## NbPRu (F-43m)
HSE06 results
magnetization M: 0.00 Bohr magnetons per atom